Simulation summary

When ReTa2W (space group Fm-3m, No. 225) is calculated with r2SCAN+Gutzwiller, the ratio of the Gutzwiller effective mass to the band mass is 1.03 and the Gutzwiller rms local moment √⟨m_z²⟩ at the most magnetic site is 1.654 μB.
When L12 Fe3Pt (space group Pm-3m, No. 221) is calculated with r2SCAN+Gutzwiller, the ratio of the Gutzwiller effective mass to the band mass is 1.32.